Calculated properties

| crystal | symmetry | theory | remark | magnetic moment per atom [μ_B/atom] |
|---|---|---|---|---|
| Pt8Zn | I4/mmm | r²SCAN | - | 0.0 |
| CaAuP | P63/mmc | r²SCAN | - | 0.0 |
| Pr2BiO2 | I4/mmm | r²SCAN | 4f moments left out | 0.0 |
| Ca2Nb2O7 | P21 | r2SCANh | - | 0.0 |
| CoTaTe5 | Cmcm | r2SCAN+rVV10 | - | 0.0 |
| In3Sn10Bi3 | P-62m | r2SCAN+rVV10 | - | 0.0 |
| Nb2CuSi2 | Immm | r²SCAN | - | 0.0 |
| Li2CoO2F | P-3m1 | r2SCAN+U | - | 0.0 |